Calculated properties

Na$_{2}$BeNF (P6$_{3}$/mmc) by DFT (r2SCAN) → net magnetization 0.0 μB per atom
CuTeSBr (P2$_{1}$/c) by hybrid DFT (HSE06) → calculated band-gap energy 2.0 eV
TiNbC2 (R-3m), (01-18) surface by DFT (r2SCAN) → specific surface energy 1.6 J/m2
VSi$_{2}$O$_{2}$N$_{2}$ (P-3m1) by r2SCAN+rVV10 → formation enthalpy -1.9 eV atom⁻¹
Au$_{2}$ReBr$_{6}$ (C2/m) by r2SCAN+rVV10 → net magnetization 0.0 μB per atom
ZrV$_{2}$Be$_{2}$B$_{2}$ (Cmmm) by DFT (r2SCAN) → shear modulus μ 117 GPa, tensile modulus 286 GPa
KPb$_{2}$Ta$_{3}$O$_{10}$ (P1) by DFT (r2SCAN) → shear modulus μ 38 GPa, tensile modulus 100 GPa
CsAl(CO3)2 (R-3c) by DFT (r2SCAN) → ρ 3.54 g/cm³, crystal binding energy relative to isolated atoms 5.73 eV atom⁻¹
ClO$_{2}$ (P-1) by r2SCAN+D4 → formation enthalpy 0.1 eV atom⁻¹
Ni7Si2P10 (C2/m) by DFT (PBE) → volume 14 A^3/atom
ZrPtBe2 (Fm-3m) by DFT (r2SCAN) → net magnetization 0.0 μB per atom
PmAu4Zn2 (I4/mmm) by DFT (r2SCAN) → ρ 13.67 g/cm³, energy relative to the most stable decomposition products -42 meV/atom, Fermi-level density of states 0.44 per eV per atom
KOs(PO4)2 (C2/m) by hybrid DFT (HSE06) → volume 15 A^3/atom
Sr$_{4}$HgS$_{5}$ (C2/m), spin-restricted by DFT (r2SCAN) → formation enthalpy -2.0 eV atom⁻¹
LuAuSn (F-43m) by r2SCAN+rVV10 → net magnetization 0.0 μB per atom
TlCuPdPtO4 (C2/m) by HSE06+D3 → ρ 9.98 g/cm³
Tl$_{3}$Bi$_{2}$Mn$_{2}$Br$_{13}$ (P1) by DFT (r2SCAN) → ρ 5.12 g/cm³, crystal binding energy relative to isolated atoms 2.70 eV atom⁻¹
SiIF5 (Cm) by r2SCAN+rVV10 → volume 18 A^3/atom
ordered Hf$_{0.5}$Zr$_{0.5}$I$_{3}$ (P31m) by hybrid DFT (HSE06) → calculated direct band gap 1.10 eV, ρ 4.64 g/cm³, energy relative to the most stable decomposition products -2 meV/atom
Fr5Pb2F9 (R32) by DFT (r2SCAN) → ρ 6.44 g/cm³, energy relative to the most stable decomposition products 22 meV/atom
CaZn$_{2}$P$_{2}$ (P-3m1) by r2SCAN+rVV10 → calculated direct band gap 1.43 eV
LiPd$_{2}$Al (Fm-3m) by DFT (PBE) → formation enthalpy -0.8 eV atom⁻¹
ZnIr$_{2}$Se$_{4}$ (Fd-3m) by DFT (r2SCAN) → calculated band-gap energy 0.9 eV
TiNiGa (P6$_{3}$/mmc) by DFT (PBE) → calculated band-gap energy 0.0 eV